strained Si(001)-2x1:H (−1.5% in-plane, negative for compression), neutral N atom on Si's site, 2.29 nm² slab cell
functional: RPBE//r2SCAN+rVV10
remark: r2SCAN+rVV10 missed its lab check
E_seg from the 9th to the 1st (top) atomic layer with that site's H going to the gas as ½ H2, negative if favorable: -1.50 eV